Simulation summary

otherwise clean Ge(001)-2×1 under +1.5% in-plane strain, reaction SiH2Cl* → SiH2* + Cl* (decomposition of an adsorbed fragment; the group's Cl moves to a surface Ge atom that is three or more bonds from its site, and its Si atom bonds to a surface Ge atom that is two bonds from its site) at the two atoms of one dimer (Ge-SiH2Cl and Ge-Cl), 2.64 nm² simulation cell; RPBE//r²SCAN+rVV10 (remark: not checked against measurements; a state with two lone dangling bonds may have a lower, spin-polarized form); reaction energy (ΔE<sub>rxn</sub>): 0.65 eV
Ta<sub>2</sub>N (space group P-31m, No. 162), lanthanum diffusing by the vacancy mechanism, replacing tantalum, with a tantalum-site vacancy as its partner; r²SCAN (remark: not checked against measurements); E<sub>b</sub>(solute–vacancy), with E<sub>b</sub> > 0 for attraction: 1.11 eV
the reaction Mo(CH2CHCHCH2)3* → Mo(CH2CHCHCH2)2* + CH2CHCHCH2* on Mo(110) precovered with 11.4 H per nm², 1.75 nm² cell; harmonic transition-state theory on optB88-vdW//rev-vdW-DF2 (remark: the same calculation in rev-vdW-DF2 missed its lab check on clean surfaces' barriers; the barrier may be far too high, as the path may not begin at the reactant's lowest pose; may be too fast, as any rise to the separated fragments isn't counted); decadic logarithm of the forward rate coefficient in s⁻¹ at 200 °C: -1.2; decadic logarithm of the forward rate coefficient in s⁻¹ at 300 °C: 1.5; decadic logarithm of the forward rate coefficient in s⁻¹ at 400 °C: 3.3; log10 γ (reaction probability per gas-phase collision with the surface, no blocking by the layer, 300 °C): 0.0
fluorinated m-HfO<sub>2</sub>(001) with 7.6 bridging F nm⁻², plus 5.7 nm⁻² O → 2 F replacements, recoil ejection of HfF from the surface, outward normal recoil direction for the entire HfF unit, held by 2 Hf-O and 5 Hf-F bonds to the surface, Hf 1.61 Å below the uppermost atom, 1.06 nm² slab at 0 K; r²SCAN molecular dynamics (remark: not checked against measurements; may be off, as the trajectory didn't conserve energy well; the threshold for a recoil of one of its atoms alone could be quite different); threshold energy for recoil ejection of Hf in the form of HfF<sub>4</sub>: 7.43 eV
GaP, Pd<sub>Ga</sub>, M<sub>tot</sub> = 3 μ_B at q = 0, M<sub>tot</sub> = 2 μ_B at q = -1; DD-r²SCAN (remark: the spin is unsure; such values missed their lab check); emission FWHM at 0 K for electron capture in charge state 0: 0.13 eV; FWHM at 0 K of the luminescence from hole capture by a centre of charge -1: 0.15 eV
interstitial H in amorphous In-Ti-O with an In/Ti atomic ratio of 5/1, 155-atom cell, configuration 2, Fermi energy at the conduction band edge, ½H<sub>2</sub> reference; HSE06 (remark: a learned potential made the glass; the activation energy is too high, to judge by measurements on In-Ga-Zn oxides); E<sub>f</sub> + E<sub>m</sub> (lowest formation energy, long-range migration barrier), q = +1: 0.24 eV
RhSi (space group Pnma, No. 62), V_Si–P complex; PBEsol on rescaled r²SCAN geometries (remark: not checked against measurements; the lowest interstitial has a host atom off its site, which may take a high barrier to reach; in the undisturbed crystal it would dissolve less, bind to vacancies more strongly and perhaps move faster); log₁₀(N<sub>vac</sub>/N<sub>host</sub>) for a trapped P fraction of 0.5 at T = 100 °C: -77.0; log₁₀(N<sub>vac</sub>/N<sub>host</sub>) for a trapped P fraction of 0.5 at T = 400 °C: -42.6; log₁₀(N<sub>vac</sub>/N<sub>host</sub>) for a trapped P fraction of 0.5 at T = 800 °C: -26.6
GaAs, Ir<sub>Ga</sub>, charge 0, spin 1, about Cs symmetry, nucleus: As with 4 Ga at 2.45 to 2.46 Å, 6.19 Å from the atom with the most spin, mean of 4 alike; PBEsol on HSE06 geometries (remark: the ground state is unsure; the isotropic part lacks core polarization; in a test radical the isotropic part was over 25% off the all-electron value); ⁷⁵As isotropic hyperfine coupling constant a<sub>iso</sub>: 39.2 MHz; ⁷⁵As anisotropic HFCC (A∥ − A<sub>iso</sub>)/2: 3.54 MHz
ordered Mg<sub>0.25</sub>Zn<sub>0.75</sub>Se (space group P-43m, No. 215), Fe<sub>Mg</sub>, atomically ordered alloy; HSE06 (remark: less sure for a partly filled d or f shell; the host's gap may be too narrow; this method missed its lab check); (0/+) defect level above the top of the valence band: 0.51 eV; (0/+) defect level below the bottom of the conduction band: 2.13 eV
CH<sub>3</sub>CH<sub>2</sub>I* → C<sub>2</sub>H<sub>5</sub>* + I* on Ir(111) already carrying 2.9 × 10¹⁴ CH<sub>2</sub>CHCH<sub>2</sub>/cm², periodic surface cell of 1.03 square nanometres; rev-vdW-DF2 (remark: this method missed its lab check on clean surfaces' barriers; the program warned about an electronic state; the layer rearranges into a higher form than its reference, and a lower one may exist); E<sub>TS</sub> − E<sub>IS</sub>, with the adsorbed reactant as initial state: 0.55 eV; reverse reaction barrier with respect to separately adsorbed products: 1.79 eV; E<sub>TS</sub>(covered) − E<sub>TS</sub>(clean), both relative to the gas phase: 0.68 eV
HfZrO4 (space group Pc), Ag on Hf's site, polar orthorhombic phase, Hf and Zr in alternate (001) planes, charge +1, spin 1, about C1 symmetry, nucleus: O with 2 Hf at 2.13 to 2.30 Å, 2 Zr at 2.15 to 2.30 Å and 1 O at 2.35 Å, 2.35 Å from the atom with the most spin; HSE06 (remark: a lower, rearranged state exists); integrated p spin density inside the atomic PAW sphere: 0.115 electrons
alpha-quartz SiO<sub>2</sub> (space group P3<sub>2</sub>21, No. 154), C<sub>O</sub>-Li<sub>i</sub>, charge 0, spin 1/2, about C1 symmetry, nucleus: C with 3 Si at 1.83 to 1.86 Å, part of the defect and with the most spin; HSE06; smallest-magnitude principal component of the carbon-13 HFC tensor: -6.29 MHz; intermediate-magnitude principal value of the ¹³C hyperfine tensor: -6.47 MHz; ¹³C hyperfine principal value A<sub>zz</sub> (largest in magnitude): 201 MHz; core-polarization contribution to the ¹³C isotropic hyperfine coupling constant: -78.6 MHz